Simulation summary

We ran DFT-r2SCAN on a neutral La vacancy in LaAu6 (C2/c) (28-atom cell) and found that its mean radial shift ⟨Δr⟩ of the defect's first neighbours (negative if inward) is -0.100 Å and its maximum change in position of a host atom is 0.266 Å.